crystal	symmetry	case	theory	remark	result
TiNbW₄N₆	Pmm2	neutral missing tungsten atom (site 1 of 2), 48-atom cell, from the pure elements	vdW-DF-cx	doubtful: it includes the strain energy of another functional's geometry	defect formation enthalpy ΔH<sub>f</sub> -1.22 eV
IrNiSrZn	R3m	-	HSE	doubtful: it includes the strain energy of another functional's geometry	E<sub>form</sub> -0.20 eV atom⁻¹
B<sub>8</sub>CrFeLa<sub>2</sub>	Amm2	-	r²SCAN	-	calculated bandgap 0.00 eV
hexagonal Zr₄AuN₃	P6₃/mmc	-	GGA-PBEsol	-	near-Fermi-level density of states (DOS, window half-width ≈ 0.4 eV) 0.423 states/eV per atom
Sc3Ru2PdIn3	P-62m	(10-10) surface, 19.8 Å film	PET-OMAD-S (machine-learned potential)	-	surface energy per unit area 1.36 J/m2
full-Heusler AlCo<sub>2</sub>Mn	-	-	TM	-	near-Fermi-level density of states (DOS, window half-width ≈ 0.4 eV) 0.625 states/eV per atom; spin polarization near E<sub>F</sub> 68.63 %; largest single-site spin moment (m<sub>max</sub>) 2.602 Bohr magnetons
SrSbO3	R3	-	GGA-PBEsol	doubtful: the cell is unstable against strain in DFT	elastic stiffness constant C<sub>11</sub> 124.8 GPa; elastic stiffness constant C<sub>12</sub> 168.6 GPa; elastic stiffness constant C<sub>13</sub> 60.84 GPa; elastic stiffness constant C<sub>33</sub> 125.3 GPa; elastic stiffness constant C<sub>44</sub> 40.38 GPa
monoclinic BaAgBiS₃	P2₁/m	-	GGA-PBEsol	-	G<sub>VRH</sub> 24.82 GPa; E<sub>Hill</sub> 63.48 GPa; Poisson's ratio from the Hill-averaged bulk and shear moduli 0.279; aggregate compressional wave velocity V<sub>P</sub> 3.673 km s⁻¹; transverse sound velocity v<sub>t</sub> of the polycrystalline aggregate 2.033 km s⁻¹
Ag<sub>2</sub>Cu<sub>3</sub>In(010)	Cm	t<sub>film</sub> = 4.6 Å	optB88-vdW	-	E<sub>vac</sub> − E<sub>F</sub> 4.24 eV
Ge<sub>2</sub>PtRh(100)	Pmn2<sub>1</sub>	t<sub>film</sub> = 9.1 Å	GGA-PBEsol	-	E<sub>vac</sub> − E<sub>F</sub> 4.77 eV
Al<sub>7</sub>Ni	Fm-3m	Cu<sub>Ni</sub> defect, 1 in every 4 substituted	r²SCAN-L	-	near-Fermi-level density of states (DOS, window half-width ≈ 0.4 eV) 0.394 states/eV per atom
RuFeSi	Cmcm	(100) surface, 3.8 Å film	GGA-PBEsol	doubtful	near-Fermi-level density of states (DOS, window half-width ≈ 0.2 eV) 1.242 states/eV per atom
AlRuZr	P31m	Zr<sub>Al</sub><sup>0</sup> defect, relative to the pure elements, supercell of 27 atoms	r²SCAN	-	defect formation enthalpy ΔH<sub>f</sub> 1.05 eV
B<sub>4</sub>CrW<sub>3</sub>	P1	Se<sub>B</sub> defect (site 4 of 4), 1 in every 16 substituted	OFR2	-	near-Fermi-level density of states (DOS, window half-width ≈ 0.4 eV) 0.452 states/eV per atom
F<sub>2</sub>GeIK	P2<sub>1</sub>/m	-	SevenNet-0+D3(BJ) (machine-learned potential)	doubtful: it relaxed to a cell whose proportions differ from the given one's by over 8%	E<sub>form</sub> -2.05 eV atom⁻¹
ordered GaAs<sub>0.5</sub>Sb<sub>0.5</sub>(001)	P2<sub>1</sub>	t<sub>film</sub> = 10.9 Å	r²SCAN	-	avg. NN distance r<sub>NN</sub> 2.609 Å; film thickness (nucleus to nucleus) 9.804 Å; shortest interatomic distance d<sub>min</sub> 2.555 Å